DFT results

- F⁻-mediated splitting of Si(OH)3-OSiH3 (SiO2 model cluster) at its Si–O bond under aqueous conditions, 3 further explicit waters, etchant at 1 mol/L, associative path: r2SCAN-D4/SMD//B3LYP-D4 (remark: this method missed its lab check; the change with temperature is unreliable) log₁₀(k_TST/s⁻¹) per bond (80 °C, [etchant] = 1 M) 4.1